DFT results

Within SevenNet-l3i5 (machine-learned potential), a neutral In-on-La antisite in CaLa2InO in P4/mmm (30-atom cell, from the pure elements) is found to have a ΔEf of 1.01 eV. Pt₉Ag₂Au₄ in No. 2 was studied in DFT-PBEsol, where its N(E) within ~0.4 eV of EF equals 0.910 states/eV per atom and its Pt₃Au₂–Pt₃Ag₂ mixing energy (R3̄m endmembers as reference) equals -9.640 meV/atom.